DFT results

- gallium–platinum neutral-atom pair in isolation, lowest-lying state found, measured from the free-atom dissociation limit: scalar-relativistic r2SCAN (remark: not checked against measurements; lacks spin-orbit coupling, which matters here) interaction energy (1 Å apart) 184.3 eV, interaction energy (1.1 Å apart) 115.6 eV, interaction energy (1.2 Å apart) 71.32 eV, interaction energy (1.3 Å apart) 43.32 eV, interaction energy (1.4 Å apart) 25.49 eV, interaction energy (1.5 Å apart) 14.09 eV
- potassium–cadmium neutral-atom pair in isolation, lowest-lying state found, measured from the free-atom dissociation limit: scalar-relativistic PBE0 (remark: not checked against measurements) interaction energy (0.6 Å apart) 952.6 eV, interaction energy (0.7 Å apart) 557.6 eV, interaction energy (0.8 Å apart) 334.0 eV, interaction energy (0.9 Å apart) 209.7 eV, interaction energy (1 Å apart) 137.3 eV, interaction energy (1.1 Å apart) 92.71 eV
- oxygen–zinc neutral-atom pair in isolation, lowest-lying state found, measured from the free-atom dissociation limit: scalar-relativistic PBE0 (remark: not checked against measurements) interaction energy (0.125 Å apart) 11405.9 eV, interaction energy (0.15 Å apart) 8209.5 eV, interaction energy (0.2 Å apart) 4651.3 eV, interaction energy (0.25 Å apart) 2906.7 eV, interaction energy (0.3 Å apart) 1958.1 eV, interaction energy (0.35 Å apart) 1351.3 eV
- aluminum–sulfur neutral-atom pair in isolation, lowest-lying state found, measured from the free-atom dissociation limit: scalar-relativistic LDA (remark: not checked against measurements) interaction energy (0.9 Å apart) 79.83 eV, interaction energy (1 Å apart) 53.94 eV, interaction energy (1.1 Å apart) 36.10 eV, interaction energy (1.2 Å apart) 23.00 eV, interaction energy (1.3 Å apart) 13.35 eV, interaction energy (1.4 Å apart) 6.475 eV
- an isolated pair of neutral Ca and W atoms, lowest electronic state found, relative to the separate atoms: scalar-relativistic CCSD(T) (remark: not checked against measurements; lacks spin-orbit coupling, which matters here) interaction energy (1 Å apart) 141.1 eV, interaction energy (1.1 Å apart) 90.30 eV, interaction energy (1.2 Å apart) 59.02 eV, interaction energy (1.3 Å apart) 38.65 eV, interaction energy (1.4 Å apart) 24.87 eV, interaction energy (1.5 Å apart) 15.86 eV
- argon–niobium neutral-atom pair in isolation, lowest-lying state found, measured from the free-atom dissociation limit: scalar-relativistic CCSD(T) (remark: not checked against measurements) interaction energy (0.35 Å apart) 3683.5 eV, interaction energy (0.4 Å apart) 2586.1 eV, interaction energy (0.45 Å apart) 1839.6 eV, interaction energy (0.5 Å apart) 1350.3 eV, interaction energy (0.6 Å apart) 787.2 eV, interaction energy (0.7 Å apart) 489.4 eV
- scandium–lanthanum neutral-atom pair in isolation, lowest-lying state found, measured from the free-atom dissociation limit: scalar-relativistic MP2 (remark: not checked against measurements) interaction energy (0.9 Å apart) 259.5 eV, interaction energy (1 Å apart) 172.2 eV, interaction energy (1.1 Å apart) 112.7 eV, interaction energy (1.2 Å apart) 75.74 eV, interaction energy (1.4 Å apart) 34.71 eV, interaction energy (1.6 Å apart) 14.98 eV
- an isolated pair of neutral Ar and Kr atoms, lowest electronic state found, relative to the separate atoms: scalar-relativistic LDA (remark: the same calculation in r2SCAN missed its lab check on noble gases' repulsion below 80 eV) interaction energy (0.2 Å apart) 11797.2 eV, interaction energy (0.25 Å apart) 7213.1 eV, interaction energy (0.3 Å apart) 4698.9 eV, interaction energy (0.35 Å apart) 3242.6 eV, interaction energy (0.4 Å apart) 2340.9 eV, interaction energy (0.45 Å apart) 1705.0 eV
- boron–technetium neutral-atom pair in isolation, lowest-lying state found, measured from the free-atom dissociation limit: scalar-relativistic MP2 (remark: not checked against measurements) interaction energy (1.5 Å apart) -3.058 eV
- manganese–mercury neutral-atom pair in isolation, lowest-lying state found, measured from the free-atom dissociation limit: scalar-relativistic MP2 (remark: not checked against measurements) interaction energy (2 Å apart) 3.805 eV, interaction energy (2.2 Å apart) 1.727 eV, interaction energy (2.4 Å apart) 0.746 eV, interaction energy (2.6 Å apart) 0.297 eV, interaction energy (2.8 Å apart) 0.208 eV
- an isolated pair of neutral Fe and Y atoms, lowest electronic state found, relative to the separate atoms: scalar-relativistic Hartree-Fock (remark: not checked against measurements) interaction energy (1.2 Å apart) 42.94 eV, interaction energy (1.3 Å apart) 28.80 eV, interaction energy (1.4 Å apart) 19.76 eV, interaction energy (1.5 Å apart) 14.02 eV, interaction energy (1.6 Å apart) 10.45 eV, interaction energy (1.8 Å apart) 6.154 eV
- arsenic–bismuth neutral-atom pair in isolation, lowest-lying state found, measured from the free-atom dissociation limit: scalar-relativistic PBE0 (remark: not checked against measurements; lacks spin-orbit coupling, which matters here) interaction energy (1.1 Å apart) 150.0 eV, interaction energy (1.2 Å apart) 96.53 eV, interaction energy (1.3 Å apart) 62.64 eV, interaction energy (1.4 Å apart) 40.53 eV, interaction energy (1.5 Å apart) 25.77 eV, interaction energy (1.6 Å apart) 15.77 eV
- vanadium–indium neutral-atom pair in isolation, lowest-lying state found, measured from the free-atom dissociation limit: scalar-relativistic LDA (remark: not checked against measurements) interaction energy (0.25 Å apart) 11438.8 eV, interaction energy (0.3 Å apart) 7379.8 eV, interaction energy (0.35 Å apart) 4965.2 eV, interaction energy (0.4 Å apart) 3469.9 eV, interaction energy (0.45 Å apart) 2503.7 eV, interaction energy (0.5 Å apart) 1857.9 eV
- yttrium–tellurium neutral-atom pair in isolation, lowest-lying state found, measured from the free-atom dissociation limit: scalar-relativistic CCSD(T) (remark: not checked against measurements) interaction energy (1.6 Å apart) 26.63 eV, interaction energy (1.8 Å apart) 11.03 eV, interaction energy (2 Å apart) 2.670 eV, interaction energy (2.2 Å apart) -1.486 eV, interaction energy (2.4 Å apart) -3.306 eV
- an isolated pair of neutral Cl and Ba atoms, lowest electronic state found, relative to the separate atoms: scalar-relativistic LDA (remark: not checked against measurements) interaction energy (1.2 Å apart) 79.80 eV, interaction energy (1.3 Å apart) 53.68 eV, interaction energy (1.4 Å apart) 36.00 eV, interaction energy (1.5 Å apart) 23.46 eV, interaction energy (1.6 Å apart) 14.74 eV, interaction energy (1.8 Å apart) 4.152 eV
- vanadium–niobium neutral-atom pair in isolation, lowest-lying state found, measured from the free-atom dissociation limit: scalar-relativistic CCSD(T) (remark: not checked against measurements) interaction energy (0.9 Å apart) 170.7 eV, interaction energy (1 Å apart) 99.25 eV, interaction energy (1.1 Å apart) 57.60 eV, interaction energy (1.2 Å apart) 32.39 eV, interaction energy (1.3 Å apart) 16.88 eV, interaction energy (1.4 Å apart) 7.523 eV
- tungsten–bismuth neutral-atom pair in isolation, lowest-lying state found, measured from the free-atom dissociation limit: scalar-relativistic MP2 (remark: not checked against measurements) interaction energy (1 Å apart) 358.0 eV, interaction energy (1.1 Å apart) 230.7 eV
- cadmium–osmium neutral-atom pair in isolation, lowest-lying state found, measured from the free-atom dissociation limit: scalar-relativistic LDA (remark: not checked against measurements; lacks spin-orbit coupling, which matters here) interaction energy (1.1 Å apart) 171.2 eV, interaction energy (1.2 Å apart) 110.4 eV, interaction energy (1.3 Å apart) 71.51 eV, interaction energy (1.4 Å apart) 46.51 eV, interaction energy (1.5 Å apart) 30.24 eV, interaction energy (1.6 Å apart) 19.61 eV
- an isolated pair of neutral Mn and As atoms, lowest electronic state found, relative to the separate atoms: scalar-relativistic ωB97M-V (remark: not checked against measurements) interaction energy (2 Å apart) -0.137 eV, interaction energy (2.2 Å apart) -0.693 eV
- hydrogen–iodine neutral-atom pair in isolation, lowest-lying state found, measured from the free-atom dissociation limit: scalar-relativistic MP2 (remark: not checked against measurements) interaction energy (0.05 Å apart) 9857.5 eV, interaction energy (0.07 Å apart) 6149.9 eV, interaction energy (0.1 Å apart) 3567.0 eV, interaction energy (0.125 Å apart) 2468.0 eV, interaction energy (0.15 Å apart) 1804.2 eV, interaction energy (0.2 Å apart) 1079.2 eV
- strontium–thallium neutral-atom pair in isolation, lowest-lying state found, measured from the free-atom dissociation limit: scalar-relativistic Hartree-Fock (remark: not checked against measurements; lacks spin-orbit coupling, which matters here) interaction energy (3 Å apart) 0.134 eV
- zinc–strontium neutral-atom pair in isolation, lowest-lying state found, measured from the free-atom dissociation limit: scalar-relativistic LDA (remark: not checked against measurements) interaction energy (1.2 Å apart) 54.70 eV, interaction energy (1.3 Å apart) 36.89 eV, interaction energy (1.4 Å apart) 25.29 eV, interaction energy (1.5 Å apart) 17.70 eV, interaction energy (1.6 Å apart) 12.69 eV, interaction energy (1.8 Å apart) 7.015 eV
- an isolated pair of neutral Ne and Xe atoms, lowest electronic state found, relative to the separate atoms: scalar-relativistic Hartree-Fock (remark: the same calculation in r2SCAN missed its lab check on noble gases' repulsion below 80 eV) interaction energy (0.2 Å apart) 9638.5 eV, interaction energy (0.25 Å apart) 5945.8 eV, interaction energy (0.3 Å apart) 3950.7 eV, interaction energy (0.35 Å apart) 2763.4 eV, interaction energy (0.4 Å apart) 1971.7 eV, interaction energy (0.45 Å apart) 1427.9 eV
- an isolated pair of neutral P and Ni atoms, lowest electronic state found, relative to the separate atoms: scalar-relativistic Hartree-Fock (remark: not checked against measurements) interaction energy (0.5 Å apart) 815.9 eV, interaction energy (0.6 Å apart) 473.4 eV, interaction energy (0.7 Å apart) 275.3 eV, interaction energy (0.8 Å apart) 156.7 eV, interaction energy (0.9 Å apart) 92.26 eV, interaction energy (1 Å apart) 56.75 eV